DFT results

HSE06 on r²SCAN geometries gives a Zn atom (bonded to 5 O; 3.19 Å from the defect) at an O vacancy holding one H (charge +1; as H on metal; the missing O was bonded to 1 In, 2 Ga and 1 Zn; nearest metals Ga at 1.8 Å, In at 2.3 Å, Ga at 2.8 Å, Zn at 2.9 Å and Zn at 3.2 Å) in non-crystalline In–Ga–Zn oxide with [In]:[Ga]:[Zn] = 1:4:1 (remark: such values missed their lab check; a learned potential made the glass) a ⁶⁷Zn quadrupole coupling constant (C_Q) of -17.0 MHz.
r²SCAN with semicore states predicts that a Zn atom (bonded to 4 O at 1.88 to 2.11 Å) in gallium zinc oxide (amorphous, 1 Ga per 1 Zn) (quenched structure 7, no defects) (remark: such values missed their lab check; a learned potential made the glass) has a ⁶⁷Zn quadrupole coupling constant (C_Q) of 23.4 MHz.
r²SCAN gives a Zn atom (bonded to 4 O; 3.98 Å from the defect) at an O vacancy holding one H (charge +1; as H on metal; the missing O was bonded to 4 Zn; nearest metals Zn at 1.7 Å, Zn at 1.9 Å, Zn at 2.1 Å, Zn at 2.4 Å and Zn at 3.4 Å) in gallium zinc oxide (amorphous, 1 Ga per 2 Zn) (remark: such values missed their lab check; a learned potential made the glass) a ⁶⁷Zn quadrupole coupling constant (C_Q) of 34.5 MHz and an electric field gradient asymmetry parameter of 0.29.
LAK on r²SCAN geometries predicts that a Zn atom (bonded to 4 O; 3.26 Å from the defect) at an O vacancy (charge 0; the missing O was bonded to 4 Zn; nearest metals Zn at 1.6 Å, Zn at 1.7 Å, Zn at 1.7 Å, Zn at 2.0 Å and Zn at 3.1 Å) in gallium zinc oxide (amorphous, 1 Ga per 5 Zn) (remark: such values missed their lab check; a learned potential made the glass) has a ⁶⁷Zn quadrupole coupling constant (C_Q) of 28.9 MHz.
HSE06 on r²SCAN geometries gives a Zn atom (bonded to 4 O; 3.32 Å from the defect) at interstitial H (charge +1; as a hydroxyl; nearest metals Zn at 2.4 Å, Ga at 2.5 Å, Ga at 2.8 Å, Ga at 2.8 Å and Ga at 2.9 Å) in amorphous Ga-Zn oxide (Ga:Zn = 2:1) (remark: such values missed their lab check; a learned potential made the glass; includes a lasting rearrangement of the glass) a ⁶⁷Zn quadrupole coupling constant (C_Q) of -18.4 MHz.
LAK on r²SCAN geometries gives a Zn atom (bonded to 3 O and 1 H; to 4 O without the defect; 1.99 Å from the defect) at an O vacancy holding two H (charge +2; as one H on metal and a hydroxyl; the missing O was bonded to 1 In, 2 Ga and 1 Zn; nearest metals Ga at 1.7 Å, Zn at 2.0 Å, In at 2.2 Å, Ga at 2.9 Å and In at 3.8 Å) in non-crystalline In–Ga–Zn oxide with [In]:[Ga]:[Zn] = 2:1:1 (remark: such values missed their lab check; a learned potential made the glass) a ⁶⁷Zn quadrupole coupling constant (C_Q) of 38.3 MHz.
HSE06 on r²SCAN geometries gives a Zn atom (bonded to 5 O; 3.28 Å from the defect) at an O vacancy with one H 2.3 Å away (charge -1; as H on metal; the missing O was bonded to 1 In and 4 Zn; the metals nearest to the vacant site are Zn at 1.5 Å, Zn at 1.7 Å, Zn at 2.0 Å, Zn at 2.4 Å and In at 2.4 Å) in indium zinc oxide (amorphous, 1 In per 5 Zn) (remark: such values missed their lab check; a learned potential made the glass; it may ionize in a larger cell; metals trap two of the electrons, and in HSE06 such forms are almost never as stable as charge +1) a ⁶⁷Zn quadrupole coupling constant (C_Q) of 17.2 MHz.
r²SCAN with semicore states gives a Zn atom (bonded to 4 O at 1.86 to 2.09 Å) in amorphous In-Ga-Zn oxide (In:Ga:Zn = 2:1:3) (defect-free, quenched sample 3) (remark: such values missed their lab check; a learned potential made the glass) a ⁶⁷Zn quadrupole coupling constant (C_Q) of -27.4 MHz.
LAK on r²SCAN geometries predicts that a Zn atom (bonded to 5 O; 2.29 Å from the defect) at an O vacancy with one H 3.7 Å away (charge -1; as H on metal; the missing O was bonded to 1 Ga and 3 Zn; the metals nearest to the vacant site are Ga at 1.3 Å, Ga at 1.7 Å, Zn at 2.3 Å, Zn at 3.3 Å and Zn at 3.4 Å) in non-crystalline In–Ga–Zn oxide with [In]:[Ga]:[Zn] = 1:3:6 (remark: such values missed their lab check; a learned potential made the glass; metals trap two of the electrons, and in HSE06 such forms are almost never as stable as charge +1) has a ⁶⁷Zn quadrupole coupling constant (C_Q) of 18.7 MHz.
r²SCAN gives a Zn atom (neighbours O at 1.97, 2.00, 2.16 and 2.17 Å; H at 1.76 Å; nearest metal Zn at 2.66 Å; 1.76 Å from the defect) at an O vacancy holding one H (charge -1; as H on metal; the missing O was bonded to 2 In and 2 Zn; nearest metals Zn at 1.9 Å, In at 1.9 Å, Zn at 2.4 Å, In at 2.6 Å and Zn at 3.0 Å) in amorphous In-Zn oxide (In:Zn = 1:2) (remark: such values missed their lab check; a learned potential made the glass; it may ionize in a larger cell; metals trap two of the electrons, and in HSE06 such forms are almost never as stable as charge +1; the sign means little, as η is near 1) a ⁶⁷Zn quadrupole coupling constant (C_Q) of 15.2 MHz and an electric field gradient asymmetry parameter of 0.98.
HSE06 on r²SCAN geometries predicts that a Zn atom (bonded to 4 O; 3.14 Å from the defect) at interstitial H (charge -1; as a hydroxyl; nearest metals Zn at 2.5 Å, Zn at 2.7 Å, Zn at 2.8 Å, Zn at 2.8 Å and Ga at 3.0 Å) in non-crystalline In–Ga–Zn oxide with [In]:[Ga]:[Zn] = 1:1:4 (remark: such values missed their lab check; a learned potential made the glass; metals trap two of the electrons, and in HSE06 such forms are almost never as stable as charge +1; the sign means little, as η is near 1) has a ⁶⁷Zn quadrupole coupling constant (C_Q) of -13.6 MHz.
HSE06 on r²SCAN geometries gives a Zn atom (neighbours O at 1.83, 1.90 and 1.92 Å; nearest metal Zn at 2.84 Å; 2.75 Å from the defect) at an O vacancy (charge +2; the missing O was bonded to 2 In and 2 Zn; nearest metals Zn at 1.8 Å, In at 2.3 Å, In at 2.3 Å, Zn at 2.8 Å and Ga at 3.3 Å) in amorphous In-Ga-Zn oxide (In:Ga:Zn = 1:1:2) (remark: such values missed their lab check; a learned potential made the glass) a ⁶⁷Zn quadrupole coupling constant (C_Q) of 56.9 MHz and an electric field gradient asymmetry parameter of 0.47.